Relaxed structures from a DFT study of the aqueous cleavage of the Zr-O bond of Zr(OSiH3)2(OH)-OSiH3 (a cluster model of a silicate of Zr) by HF2⁻; 3 further explicit waters

They can include metastable forms and fragments. Learned potentials proposed many of the starting structures.

The reactants' complex (2 F, 17 H, 7 O, 3 Si and 1 Zr atoms, charge -1, singlet), relaxed in B3LYP-D4 in a continuum of water:
30
pbc="F F F"
O -0.399 1.35 1.379
Zr -0.47 0.075 -0.514
O -0.263 1.77 -1.536
Si 0.212 3.29 -1.887
O -2.445 -0.039 -0.28
Si -3.883 -0.38 0.408
O -0.152 -1.278 -1.938
Si 0.478 -2.58 -2.688
F 2.128 -2.045 1.247
F 2.005 1.886 1.691
O 1.775 0.094 -0.137
O 2.596 -0.263 3.224
O -0.309 -1.629 1
H 0.556 1.642 1.609
H 1.682 3.345 -2.11
H -0.467 3.768 -3.12
H -0.125 4.219 -0.775
H -3.695 -0.956 1.766
H -4.635 -1.363 -0.417
H -4.708 0.852 0.533
H 0.187 -3.823 -1.923
H 1.954 -2.451 -2.821
H -0.104 -2.722 -4.048
H -0.738 -1.503 1.86
H 2.06 -0.749 0.325
H 2.013 0.828 0.505
H -0.778 0.963 2.183
H 2.454 -0.97 2.552
H 2.409 0.567 2.728
H 0.663 -1.896 1.185

The products' complex (2 F, 17 H, 7 O, 3 Si and 1 Zr atoms, charge -1, singlet), relaxed in B3LYP-D4 in a continuum of water:
30
pbc="F F F"
O 0.118 -0.958 -3.204
Zr -0.849 -0.321 -1.549
O 0.055 1.468 -1.292
Si 0.277 3.04 -0.961
O 0.476 -1.336 -0.264
Si 0.679 -2.896 0.177
O 1.733 0.313 1.333
Si 3.19 0.942 0.874
F -2.375 0.456 -2.628
F -2.042 -2.008 -1.335
O -2.024 0.295 0.346
O -3.399 -2.006 0.952
O -0.57 1.357 2.334
H -4.356 -1.962 0.806
H 1.042 3.707 -2.051
H -1.025 3.75 -0.816
H 1.036 3.236 0.303
H -0.401 -3.359 1.088
H 0.704 -3.798 -1.006
H 1.974 -3.045 0.895
H 4.27 -0.071 1.014
H 3.165 1.4 -0.538
H 3.473 2.084 1.773
H -2.585 -0.417 0.736
H 1.262 -0.31 0.697
H -1.521 0.718 1.096
H 0.927 -1.487 -3.228
H -0.557 2.326 2.343
H -3.01 -2.202 0.069
H 0.332 1.084 2.036

An intermediate (2 F, 17 H, 7 O, 3 Si and 1 Zr atoms, charge -1, singlet), relaxed in B3LYP-D4 in a continuum of water:
30
pbc="F F F"
O -1.239 -2.031 -0.308
Zr 0.392 -0.937 0.9
O -0.373 0.677 -0.05
Si -1.524 1.756 -0.431
O 1.959 0.016 1.725
Si 3.059 1.214 1.646
O -0.86 -0.881 2.469
Si -2.236 -0.525 3.26
F 0.852 -0.287 -3.161
F 1.029 -2.827 1.25
O 1.618 -1.23 -0.997
O -1.496 -1.286 -2.82
O 1.493 2.181 -2.471
H -1.246 -3.001 -0.291
H -2.732 1.567 0.423
H -1.953 1.625 -1.85
H -1.039 3.148 -0.227
H 4.429 0.666 1.451
H 2.766 2.134 0.511
H 3.058 2.014 2.901
H -3.431 -0.89 2.452
H -2.305 -1.271 4.547
H -2.315 0.929 3.567
H 1.654 2.121 -1.517
H 1.321 -0.857 -1.903
H 2.021 -2.096 -1.157
H -2.152 -0.579 -2.908
H -0.612 -0.853 -3.01
H -1.372 -1.758 -1.269
H 1.234 1.261 -2.734

An intermediate (2 F, 17 H, 7 O, 3 Si and 1 Zr atoms, charge -1, singlet), relaxed in B3LYP-D4 in a continuum of water:
30
pbc="F F F"
O 2.344 0.298 -0.003
Zr 0.56 -0.559 1.161
O 0.379 -1.854 -0.377
Si -0.194 -2.733 -1.612
O -0.623 0.899 0.223
Si -1.367 2.266 0.708
O -1.025 -1.245 2.212
Si -2.595 -1.663 2.13
F 1.048 0.951 2.498
F 1.912 -1.699 2.153
O 2.118 0.243 -2.668
O -0.518 0.827 -2.481
O 2.651 2.712 1.27
H -0.597 0.794 -1.491
H 0.74 -2.703 -2.772
H -0.377 -4.157 -1.214
H -1.512 -2.22 -2.08
H -1.952 2.13 2.069
H -0.427 3.422 0.733
H -2.471 2.607 -0.23
H -3.421 -0.556 1.575
H -2.785 -2.854 1.255
H -3.121 -1.996 3.482
H 1.139 0.396 -2.716
H 2.253 -0.654 -3.009
H 2.303 0.272 -1.001
H 2.583 1.219 0.26
H 2.111 3.409 0.867
H -1.189 0.214 -2.815
H 2.033 2.235 1.869

An intermediate (2 F, 17 H, 7 O, 3 Si and 1 Zr atoms, charge -1, singlet), relaxed in B3LYP-D4 in a continuum of water:
30
pbc="F F F"
O -1.56 2.956 0.652
Zr -0.522 1.292 0.205
O 0.838 1.489 1.713
Si 1.231 1.557 3.285
O -1.636 -0.065 1.247
Si -2.153 -1.582 1.486
O 0.813 -0.55 -0.284
Si 1.857 -1.333 0.753
F -1.669 0.861 -1.459
F 0.761 2.192 -1.143
O -2.075 -1.452 -2.7
O 0.683 -1.346 -2.708
O 1.163 1.199 -3.594
H -1.369 3.622 1.326
H 1.159 2.955 3.794
H 0.314 0.726 4.115
H 2.618 1.063 3.512
H -3.587 -1.728 1.105
H -2.027 -1.972 2.918
H -1.376 -2.567 0.682
H 2.187 -2.646 0.147
H 3.099 -0.55 0.939
H 1.19 -1.535 2.057
H -2.392 -2.108 -2.061
H -2.035 -0.603 -2.198
H -0.288 -1.491 -2.816
H 0.868 -0.481 -3.152
H 0.763 -0.894 -1.255
H 2.078 1.37 -3.862
H 1.067 1.624 -2.708
